r²SCAN+rVV10 with HSE06 band edges gives an orthorhombic La<sub>3</sub>TaO<sub>7</sub>(100)/rhombohedral NaInSe<sub>2</sub>(01-12) heterostructure a valence-band offset (La<sub>3</sub>TaO<sub>7</sub> minus NaInSe<sub>2</sub>) of 0.886 eV and a conduction-band offset (La<sub>3</sub>TaO<sub>7</sub> minus NaInSe<sub>2</sub>) of 4.03 eV. r²SCAN+rVV10 gives a cubic Nb<sub>3</sub>Pt(100)/tetragonal tellurium dioxide (100) stack a smallest cross-interface atomic separation of 1.85 angstrom and a dipole potential step across the interface of 0.279 eV.